1. barium tetrafluorostannate (BaSnF4) [P4/nmm]: SevenNet-0 (machine-learned potential) (remark: doubtful: it includes the strain energy of another functional's geometry) formation energy -3.1 eV atom⁻¹
2. zero-dimensional perovskite Cs4PbBr6 [R-3c]: DFT (PBE) formation energy -1.7 eV atom⁻¹